Simulation summary

* Pt3AgCu2Al2 (Pmmm), Pd substituting for Cu, 1 in 8: PBEsol substitutional energy -0.4 eV
* Fe4AlSi3 (P4/mmm), neutral Si vacancy (site 2 of 3), 32-atom cell: PBEsol electronic DOS in a window of about ±0.4 eV centered on the Fermi energy 0.813 states/eV per atom
* Rb4In2S5 (P-1), Tl substitutional on In (site 2 of 2), 1-in-8 replacement: r2SCAN substitutional energy 1.5 eV
* Mg6RhAg2 (P-3m1), (10-10) face, film thickness 8.0 Å: r2SCAN+SOC work function φ 3.7 eV
* Zr4BN2 (P21/m): MGGAC electronic DOS in a window of about ±0.4 eV centered on the Fermi energy 0.379 states/eV per atom
* YB2C2 (I4/mcm): WC (remark: doubtful: it includes the strain energy of another functional's geometry) formation energy per atom -0.5 eV per atom
* HfTeHI (R3m): HSE06+D3 calculated bandgap energy 2.0 eV
* BaLa2Pt (R-3m), (11-20) face, film thickness 10.6 Å: PBEsol electronic DOS in a window of about ±0.2 eV centered on the Fermi energy 1.507 states/eV per atom
* TiMn2Cd (P4/mmm): PBEsol+DMFT long-time d-shell moment in the paramagnet (maximum over sites) 2.277 μ_B, maximum short-time (τ = 0) d-shell moment 2.844 μ_B
* HfTa4Nb5 (P4/mmm): rev-vdW-DF2 calculated bandgap energy 0.0 eV
* scheelite-type barium tungstate (I4_1/a): TASK calculated max. energy gap near EF 5.815 eV, calculated E_LUMO − E_HOMO 5.815 eV
* HfSe2 (hafnium diselenide) (R-3m): SCAN+rVV10 formation energy per atom -1.5 eV per atom
* CrAsSe (Pca21), neutral Cr vacancy, 24-atom cell, from the pure elements: PBEsol ΔEf 2.2 eV
* CaInClBr2 (Cmcm), neutral Br vacancy, supercell size: 30 atoms: RS-DDH calculated max. energy gap near EF 2.395 eV, calculated E_LUMO − E_HOMO 1.738 eV, total spin magnetic moment of the cell 1 μ_B, max. atomic spin moment ms 0.095 μ_B
* BaPdSn3 (I4mm): r2SCAN+SOC (remark: doubtful: it includes the strain energy of another functional's geometry) formation energy per atom -0.7 eV per atom
* ScRhAu2 (P4/mmm), W substitutional on Sc, 1-in-8 replacement: PBEsol substitutional energy 4.8 eV
* BaI4 (P-1), (100) face, film thickness 23.0 Å: PBEsol conduction band minimum below the vacuum level 4.3 eV
* Ti5GaSi2 (I4/mcm), neutral Ti vacancy (14-fold site), 32-atom cell, from the pure elements: SevenNet-0 (machine-learned potential) ΔEf 2.5 eV
* Al6PAs5 (P-4m2), neutral As vacancy (site 1 of 3), supercell size: 48 atoms: RS-DDH calculated E_LUMO − E_HOMO 0.000 eV, max. atomic spin moment ms 0.057 μ_B
* Ru2AlSi (P4/mmm), (110) face, film thickness 6.2 Å: PBEsol (remark: doubtful) electronic DOS in a window of about ±0.2 eV centered on the Fermi energy 0.725 states/eV per atom
* chalcopyrite copper indium telluride, Ti substitutional on In, 1-in-10 replacement: PBEsol total spin magnetic moment of the cell 0.999 μ_B, max. atomic spin moment ms 0.795 μ_B
* SrAu3Ag2 (P6/mmm), neutral Sr vacancy, supercell size: 36 atoms: HSE06 (remark: doubtful) electronic DOS in a window of about ±0.4 eV centered on the Fermi energy 0.282 states/eV per atom
* CuPN2 (I-42d), Re substitutional on P, 1-in-10 replacement: r2SCAN (remark: doubtful: two programs disagree under PBEsol) substitutional energy 2.5 eV
* ferroelectric lithium tantalate (R3c), Nb substitutional on Li, 1-in-8 replacement: r2SCAN (remark: doubtful) max. atomic spin moment ms 0.892 μ_B
* CdBe3Te4 (I-42m): HSE06 V/N 25 Å^3/atom
* Fe5BrO8 (Pmm2), dopants far apart: r2SCAN (remark: doubtful: the run may have ended in a false, metastable or unconverged electronic or spin state) electronic DOS in a window of about ±0.4 eV centered on the Fermi energy 0.409 states/eV per atom, DOS spin polarization near EF -81.01 %, total spin magnetic moment of the cell 33.95 μ_B
* In3AsSb2 (P1), neutral In vacancy (next to 1 As, 2 In and 3 Sb), 36-atom cell, from the pure elements: mBEEF (remark: doubtful: it includes the strain energy of another functional's geometry) ΔEf 0.3 eV
* YNbSi (I4/mmm), (100) surface, 7.9 Å film: r2SCAN average nearest-neighbor distance 2.747 Å, height difference between the highest and lowest nuclei in the film 6.028 Å, minimum interatomic distance 2.637 Å
* HfZrBi (Pnma), (010) face, film thickness 7.8 Å: BLYP (remark: doubtful: it includes the strain energy of another functional's geometry) γ_surf 1.0 J m-2
* Si2C (disilicon carbide) (I4_1/amd), Ge substitutional on C, 1-in-10 replacement: r2SCAN substitutional energy 0.7 eV
* Y2CdGe2 (P4/mbm), Hg substitutional on Cd, 1-in-6 replacement: r2SCAN+SOC substitutional energy 0.1 eV
* MgCd7S4Se4 (P1), In substitutional on Cd (site 2 of 7), 1-in-14 replacement: r2SCAN lattice constant a 4.256 Å, b 8.135 Å, lattice parameter c 13.15 Å, ⟨d⟩ from the doped site to its 4 NNs 2.622 Å, relative variation of the volume per atom 1.084 %